DFT results

[GGA-PBEsol] orthorhombic Zn2MgSr (space group #38): lowest zone-center optical phonon frequency (negative if imaginary) = 80.31 1/cm
[GGA-PBEsol] HfZr2PbO8 (space group I-42m), at 7.5 GPa: lowest zone-center optical phonon frequency (negative if imaginary) = 68.03 1/cm, direction-averaged optical dielectric constant = 6.031, n_avg (long-wavelength limit, mean over directions) = 2.456, birefringence (n_e − n_o) = -0.145
[SevenNet-l3i5 (machine-learned potential)] tetragonal PtCoBaP2 (space group #119): lowest zone-center optical phonon frequency (negative if imaginary) = 18.03 1/cm
[r²SCAN] monoclinic AlScCs2Te4 (space group #5), under biaxial strain of +3% in the (001) plane: lowest zone-center optical phonon frequency (negative if imaginary) = 17.93 1/cm, direction-averaged optical dielectric constant = 4.099, n_avg (long-wavelength limit, mean over directions) = 2.025